{"formula": "N substituting for O near the interface of Al2O3 on GaN(0001)", "case": "interface 2, GaN (000-1) (N face)/amorphous Al2O3, d = 4.6 Å into the Al2O3, site bonded to 3 Al atoms", "xc": "HSE06", "remark": "one site in one model; this method missed its lab check", "isotropic N-14 hyperfine coupling of the atom with the most spin (charge state 0) [MHz]": 26.9}